{"formula": "WC-type ZrSe", "xc": "r2SCAN+SOC", "formation energy [eV/atom]": -1.56}
{"formula": "barium scandium oxide Ba₃Sc₂O₆", "sg": "I4/mmm", "xc": "DFT (r2SCAN)", "formation energy [eV/atom]": -3.33}
{"formula": "barium titanium oxide Ba₂Ti₃O₈", "sg": "C2/m", "xc": "hybrid DFT (HSE06)", "formation energy [eV/atom]": -3.19}
{"formula": "double perovskite YBa₂SbO₆", "xc": "DFT (PBEsol)", "formation energy [eV/atom]": -2.83}
{"formula": "NbSrP₂O₈", "sg": "C2/m", "xc": "optB86b-vdW", "remark": "doubtful: it includes the strain energy of another functional's geometry", "formation energy [eV/atom]": -2.67}
{"formula": "Heusler SnCo₂Sc", "xc": "DFT (PBEsol)", "formation energy [eV/atom]": -0.45}
{"formula": "strontium lithium oxide SrLiO₂", "sg": "P4/mmm", "xc": "AM05", "remark": "doubtful: it includes the strain energy of another functional's geometry", "formation energy [eV/atom]": -2.00}
{"formula": "MgCdSSe", "sg": "P4/mmm", "xc": "MS-B86bl", "formation energy [eV/atom]": -0.85}
{"formula": "CuAgCl2", "sg": "P-4m2", "xc": "RPA@r2SCAN", "remark": "doubtful: it includes the strain energy of another functional's geometry", "formation energy [eV/atom]": -0.57}
{"formula": "Ti6GaN", "sg": "R-3", "xc": "DFT (PBEsol)", "formation energy [eV/atom]": -0.67}
{"formula": "ScInW2O8", "sg": "P-3m1", "xc": "DFT (r2SCAN)", "formation energy [eV/atom]": -2.45}
{"formula": "titanium niobium molybdenum germanide Ti₃NbMoGe₃", "sg": "P4mm", "xc": "optB86b-vdW", "remark": "doubtful: it includes the strain energy of another functional's geometry", "formation energy [eV/atom]": -0.25}